Computed values

According to HSE06, WMoSi2C4 (space group P3m1) (+2% uniaxial strain along [0001], other dimensions held) has a calculated band gap of 0.00 eV.

According to DD-RSH-CAM, SrLuAuS3 (space group #63) has a calculated band gap of 3.05 eV.

At the HSE06+D3(BJ) level, Al2Ge4O11 (space group P-1) shows a calculated band gap of 4.32 eV.

At the r²SCAN+D3(BJ) level, Cs2Na3LiBiAs (space group Pm) shows a calculated band gap of 0.59 eV.